compound  space group  functional  result
monoclinic SnLiCsTe2  C2/m  r²SCAN+rVV10  mean Bader basin volume (Cs) 41.5 Å³; mean Bader basin volume (Li) 3.9 Å³; mean Bader basin volume (Sn) 35.8 Å³; mean Bader basin volume (Te) 53.6 Å³
C2H4N6O2  C2/c  r²SCAN+rVV10  mean Bader basin volume (C) 7.1 Å³; mean Bader basin volume (H) 2.9 Å³; mean Bader basin volume (O) 15.3 Å³; mean Bader basin volume (N) 11.9 Å³
Cs2KFe(CN)6  P21/c  r2SCAN  mean Bader basin volume (Cs) 40.0 Å³; mean Bader basin volume (K) 21.0 Å³; mean Bader basin volume (Fe) 7.8 Å³; mean Bader basin volume (C) 11.2 Å³; mean Bader basin volume (N) 24.5 Å³
NiCr5S8  P-1  r2SCAN  mean Bader basin volume (Ni) 10.6 Å³; mean Bader basin volume (Cr) 9.7 Å³; mean Bader basin volume (S) 21.8 Å³
orthorhombic Pa2K2Te5  Cmce  r²SCAN+rVV10  mean Bader basin volume (K) 22.3 Å³; mean Bader basin volume (Pa) 22.6 Å³; mean Bader basin volume (Te) 43.0 Å³
CoGe4  I4/mmm  r2SCAN  mean Bader basin volume (Co) 11.9 Å³; mean Bader basin volume (Ge) 17.7 Å³
orthorhombic Ga3PdCe  Cmcm  r2SCAN  mean Bader basin volume (Ce) 21.7 Å³; mean Bader basin volume (Pd) 21.3 Å³; mean Bader basin volume (Ga) 17.9 Å³
orthorhombic Cu2Ir2Ca3Si4  Immm  r2SCAN  mean Bader basin volume (Ca) 13.3 Å³; mean Bader basin volume (Ir) 22.8 Å³; mean Bader basin volume (Cu) 20.1 Å³; mean Bader basin volume (Si) 18.7 Å³
cubic Ti3Te  Pm-3m  r2SCAN  mean Bader basin volume (Ti) 14.1 Å³; mean Bader basin volume (Te) 28.4 Å³
orthorhombic Zn3K2SiAs4  C222  r2SCAN  mean Bader basin volume (K) 22.2 Å³; mean Bader basin volume (Zn) 14.6 Å³; mean Bader basin volume (Si) 13.6 Å³; mean Bader basin volume (As) 32.8 Å³
trigonal AuPtSc2Ge2  P3m1  r2SCAN  mean Bader basin volume (Sc) 11.0 Å³; mean Bader basin volume (Pt) 24.9 Å³; mean Bader basin volume (Au) 25.0 Å³; mean Bader basin volume (Ge) 18.3 Å³
cubic Ta2Lu2O7  Fd-3m  r2SCAN  mean Bader basin volume (Lu) 11.3 Å³; mean Bader basin volume (Ta) 11.2 Å³; mean Bader basin volume (O) 12.2 Å³
BaLa2Ru  R-3m  r2SCAN  mean Bader basin volume (Ba) 54.4 Å³; mean Bader basin volume (La) 35.3 Å³; mean Bader basin volume (Ru) 34.0 Å³
rhombohedral Mn4NbTi  R3m  r2SCAN  mean Bader basin volume (Ti) 10.9 Å³; mean Bader basin volume (Nb) 16.4 Å³; mean Bader basin volume (Mn) 14.3 Å³
tetragonal CuPmOS  P4/nmm  r2SCAN  mean Bader basin volume (Pm) 16.5 Å³; mean Bader basin volume (Cu) 12.6 Å³; mean Bader basin volume (O) 12.4 Å³; mean Bader basin volume (S) 22.6 Å³
tetragonal Sn6Co4Zr  I-42m  r2SCAN  mean Bader basin volume (Zr) 16.6 Å³; mean Bader basin volume (Co) 14.1 Å³; mean Bader basin volume (Sn) 21.5 Å³